First-principles data

bare monoclinic HfO2(-111), surface Hf atom (bonded to 6 O, and to Cl of the adsorbate; 1.3 Å below the adsorbate-free surface's top heavy atom; one of 4 alike) beside reacted GeCl4 (split into Cl3Ge (on Hf and O) and Cl (on Hf)), coverage 0.76 per nm² by r²SCAN ΔSCF on r²SCAN+rVV10 geometries (remark: its lab check passed, but had no case like this; other products may be lower; less sure for a transition metal in a compound) -> XPS chemical shift of Hf 4f7/2 from the substrate component 0.11 eV, Hf 4f7/2 core-level shift excluding final-state screening, relative to the same line of the substrate 0.09 eV, final-state (screening) contribution to the Hf 4f7/2 binding energy shift from the substrate line 0.02 eV